First-principles data

We ran r2SCAN shifted to the HSE06 gap on Rb2CeW3O12 in R-3m and found that its n_o(589 nm) is 2.19 and its refractive index along the c axis at 589 nm is 2.30. We ran r2SCAN shifted to the HSE06 gap on Li2WSiN4 in I-4 and found that its n_o(589 nm) is 2.31 and its refractive index along the c axis at 589 nm is 2.38. When Ag2CdGeTeSe3 in Cm is calculated with r2SCAN+rVV10 shifted to the HSE06 gap, the refractive index for 589 nm light polarised parallel to the b-axis is 2.68, the n (λ = 589 nm, E at 4° to a) is 3.27 and the index of refraction at 589 nm almost perpendicular to the ab-plane is 3.44. We ran r2SCAN+rVV10 shifted to the HSE06 gap on Ba2SnTe2F2 in P-4m2 and found that its n_o(589 nm) is 2.89 and its refractive index along the c axis at 589 nm is 3.15. When K2AuH5 in I4mm is calculated with r2SCAN shifted to the HSE06 gap, the n_o(589 nm) is 1.85 and the refractive index along the c axis at 589 nm is 2.09. When K3TaPoSe3 in R3m is calculated with r2SCAN+rVV10 shifted to the HSE06 gap, the n_o(589 nm) is 2.44 and the refractive index along the c axis at 589 nm is 2.53. When C4H6N3NaO6 in P21/c is calculated with r2SCAN+rVV10 shifted to the HSE06 gap, the RI (589 nm, ⊥ bc plane) is 1.42, the refractive index along the c axis at 589 nm is 1.74 and the refractive index for 589 nm light polarised parallel to the b-axis is 1.76. We ran r2SCAN shifted to the HSE06 gap on SrCaZnP2 in Cmc2_1 and found that its refractive index for 589 nm light polarised parallel to the a-axis is 3.43, its refractive index for 589 nm light polarised parallel to the b-axis is 3.43 and its refractive index along the c axis at 589 nm is 3.40. We ran r2SCAN shifted to the HSE06 gap on LiMo2SbO8 in C2/c and found that its refractive index at 589 nm at 29° to the c axis is 2.29, its refractive index for 589 nm light polarised parallel to the b-axis is 2.51 and its n (λ = 589 nm, E at 18° to a) is 2.54. We ran r2SCAN shifted to the HSE06 gap on BaLu2F8 in C2/m and found that its refractive index at 589 nm at 40° to the c axis is 1.56, its n (λ = 589 nm, E at 31° to a) is 1.57 and its refractive index for 589 nm light polarised parallel to the b-axis is 1.58. When ScPaGeO6 in P-31c is calculated with r2SCAN shifted to the HSE06 gap, the n_o(589 nm) is 2.08 and the refractive index along the c axis at 589 nm is 2.06. When Fr2NaAsO4 in P2_1/m is calculated with r2SCAN shifted to the HSE06 gap, the refractive index for 589 nm light polarised parallel to the b-axis is 1.73, the n (λ = 589 nm, E at 37° to a) is 1.74 and the refractive index at 589 nm at 34° to the c axis is 1.75. We ran r2SCAN shifted to the HSE06 gap on Gd3Si2O6Cl5 in C2/m and found that its n (λ = 589 nm, E at 7° to a) is 1.69, its index of refraction at 589 nm almost perpendicular to the ab-plane is 1.70 and its refractive index for 589 nm light polarised parallel to the b-axis is 1.74. We ran r2SCAN+rVV10 shifted to the HSE06 gap on C12H12Dy2N2O16 in P-1 and found that its n (λ = 589 nm, E at 43° to a) is 1.60, its n(589 nm, E nearly ⊥ ac) is 1.71 and its refractive index at 589 nm at 23° to the c axis is 1.75. When LiDyO2 in P2_1/c is calculated with r2SCAN shifted to the HSE06 gap, the refractive index for 589 nm light polarised parallel to the b-axis is 1.84, the n (λ = 589 nm, E at 44° to a) is 1.84 and the refractive index at 589 nm at 14° to the c axis is 1.87. We ran r2SCAN shifted to the HSE06 gap on CsRbRuF6 in P312 and found that its n_o(589 nm) is 1.48 and its refractive index along the c axis at 589 nm is 1.47. We ran r2SCAN shifted to the HSE06 gap on Ti2O(PO4)2·H2O in P21 and found that its refractive index for 589 nm light polarised parallel to the b-axis is 1.91, its n (λ = 589 nm, E at 23° to a) is 1.91 and its refractive index at 589 nm at 50° to the c axis is 1.96. Experiment gives GeS (Pnma) a refractive index of 3.267 (at 589 nm) and a refractive index of 3.48 (at 589 nm). We ran r2SCAN+rVV10 shifted to the HSE06 gap on GeS in Cmcm and found that its refractive index for 589 nm light polarised parallel to the a-axis is 7.73, its refractive index for 589 nm light polarised parallel to the b-axis is 3.94 and its refractive index along the c axis at 589 nm is 7.05. When Cs2SeS2 in Cmc2_1 is calculated with r2SCAN+rVV10 shifted to the HSE06 gap, the refractive index for 589 nm light polarised parallel to the a-axis is 2.44, the refractive index for 589 nm light polarised parallel to the b-axis is 1.99 and the refractive index along the c axis at 589 nm is 2.27. When CsGaSb2 in C2/c is calculated with r2SCAN+rVV10 shifted to the HSE06 gap, the refractive index for 589 nm light polarised parallel to the b-axis is 3.09, the n (λ = 589 nm, E at 55° to a) is 3.44 and the refractive index at 589 nm at 34° to the c axis is 4.26. We ran r2SCAN+rVV10 shifted to the HSE06 gap on Na3Er3ThTe8 in R-3m and found that its n_o(589 nm) is 3.22 and its refractive index along the c axis at 589 nm is 2.80. We ran r2SCAN+U shifted to the HSE06 gap on MgTi11O20 in Pm and found that its n (λ = 589 nm, E at 52° to a) is 1.78, its refractive index for 589 nm light polarised parallel to the b-axis is 1.98 and its refractive index at 589 nm at 32° to the c axis is 2.18. When VWO4 in I41md is calculated with r2SCAN+U shifted to the HSE06 gap, the n_o(589 nm) is 2.15 and the refractive index along the c axis at 589 nm is 2.56. When Ba3Zr2MoO9 in C2/m is calculated with r2SCAN+U shifted to the HSE06 gap, the refractive index at 589 nm at 43° to the c axis is 2.28, the refractive index for 589 nm light polarised parallel to the b-axis is 2.32 and the n (λ = 589 nm, E at 44° to a) is 2.32.